First-principles data

Task: estimate the r2SCAN meta-GGA result for interstitial B in amorphous W36Si14N50 (seeded in the largest open-volume sites and relaxed, site-averaged) (remark: a learned potential made the glass).
Answer: Bader charge of B at its equilibrium site 1.05 e, volume of the Bader basin of B at its resting site 5.1 Å^3, local magnetic moment of B in the relaxed position 0 μB and minimum interatomic distance to B at its resting site 1.58 Å

Q: What does r2SCAN meta-GGA give for interstitial B in Ta [P42/mnm] (most stable site, B next to 7 Ta)?
A: The partial charge on boron from Bader analysis is -1.54 e and the boron atomic volume V from Bader partitioning is 11.4 Å^3.